Computed values

Crystal  Space group  Method  Result
BaO₆PbSi₂  Fm3̄m, No. 225  HSE06  calculated min. direct gap 3.79 eV; theoretical density 7.90 g/cm3; E_compound − E_competing phases 512 meV per atom
ThTe2I2  C2/m  r²SCAN+rVV10  heat of formation -1.17 eV per atom
NaLa2Cu2Br2  P-6m2  r2SCAN  heat of formation -1.05 eV per atom
ordered Hf₀.₅Ti₀.₅O₂  C2/c, No. 15  r2SCAN  maximum directional lattice thermal conductivity at 300 K from the Boltzmann transport equation with r2SCAN 7.81 W/(m K); phonon MFP at 50% of cumulative κL at 300 K from the Boltzmann transport equation with r2SCAN 32.7 nm; r2SCAN-BTE orientationally averaged lattice thermal conductivity at 300 K in the isotopically pure limit 6.61 W/(m K); relative weight of four-phonon processes in the scattering of heat-conducting phonons at 300 K (r2SCAN Boltzmann transport) 5 %
Zr3O  R32  r²SCAN+rVV10  maximum Drude plasma frequency 2.21 eV; maximum-to-median ratio of the three principal plasma frequencies 1.6
BiBr₂F  Immm, No. 71  vdW-DF-cx  V/N 30.2 Å3/atom
CaO₆Pb₂Te  R3̄, No. 148  r2SCAN  high-frequency dielectric constant 4.83; min ω_opt(Γ) 66 cm⁻¹; highest Γ-point phonon frequency including LO–TO splitting 722 cm⁻¹
IrRh  P4/mmm, No. 123  time-dependent LDA  energy of the dominant peak in the electron energy-loss spectrum from time-dependent DFT 33.1 eV